Calculated properties

TASK predicts that V_O with 2 N substituted for 2 adjacent O near the amorphous SiO2/amorphous InGaZnO4 interface (model 2) (at a depth of 3.2 Å in amorphous InGaZnO4 from interface 1) (remark: one site in one model; a metastable level in HSE06; the glass itself may hold the carrier; a nearby site is lower; a lower state of another sort isn't counted; includes a wider rearrangement of the stack; the same calculation in HSE06 missed its lab check) has a transition level above valence band of amorphous InGaZnO4 (+1/0) of 0.71 eV.